Simulation summary

According to PET-OMat-S (machine-learned potential), 4H-Ag ((0001) plane strained biaxially by +2.4%, remaining dimensions unchanged) has an E(ε) − E(0) of 10.96 meV/atom and a direction-averaged in-plane stress σ_ip (positive for tension) of 3.864 GPa. At the PBE0@PBE level, GeF2 (space group Pnma) (+0.75% biaxial strain in the (001) plane) (remark: doubtful: the step to a band edge, which was taken from another method's bands, may not hold here) shows a calculated band gap of 5.97 eV. According to GGA-PBE, GaTa (space group Cmmm) has a mean atomic volume of 16.8 A^3/atom. At the GGA-PBE level, Al3As2BSb2 (space group #25) shows a density of 4.196 g/cm³, a ⟨d_NN⟩ of 2.461 Å, a unit cell dimension a of 4.045 Å, a lattice constant b of 4.048 Å, a cell length c of 11.72 Å and an average Sb-site bond length (4 nearest neighbors) of 2.566 Å. According to GGA-PBE, Ca3NAs (space group Pm-3m) (on the lattice of Ca3NP) has a lowest zone-center optical phonon frequency (negative if imaginary) of 96.92 1/cm. At the GGA-PBE level, Ag2Cd (space group #194) shows a N(E) within ~0.4 eV of E_F of 0.318 states/eV per atom. At the GGA-PBEsol level, BiO6Ru2Ti (space group #146) shows a N(E) within ~0.2 eV of E_F of 0.520 states/eV per atom, a spin polarization near the Fermi level of -69.91 % and a maximum spin magnetic moment on a single atom of 0.524 μB. At the MACE-MPA-0 (machine-learned potential) level, a free-standing 2D crystal of NbSe8Ta3 shows a formation energy per atom of -0.80 eV/atom. At the LAK level, Pb2STe (space group #160) shows a calculated direct band gap of 1.438 eV. According to GGA-PBEsol, AsGa3NP (space group #156) ((11-20) biaxial strain, ε = +2.4%) has a mean atomic volume of 18.4 A^3/atom. At the GGA-PBE level, Ba3O9TaTi2 (space group #123) shows a formation energy per atom of -3.08 eV/atom. According to PET-OMat-S (machine-learned potential), Ge3Si (space group #166) (shear strain of +4.5% between the [11-20] and [1-100] directions) has an E(ε) − E(0) of 7.302 meV/atom and a shear stress σ_s of 2.233 GPa.